Simulation summary

[LAK on r²SCAN geometries] amorphous InGaZnO4 of low density (5.24 g/cm³), H atom (neighbours Ga at 1.57 Å (which has 3 O); nearest O at 2.40 and 2.65 Å) at interstitial H (charge -1; as H on metal; nearest metals Ga at 1.6 Å, Ga at 2.5 Å, In at 2.7 Å, Ga at 3.2 Å and Ga at 3.8 Å) (remark: such values missed their lab check, which had only other elements; a learned potential made the glass; usually not the lowest form at this charge): ²H quadrupole coupling constant C_Q = 0.081 MHz, asymmetry parameter of the nuclear quadrupole interaction = 0.02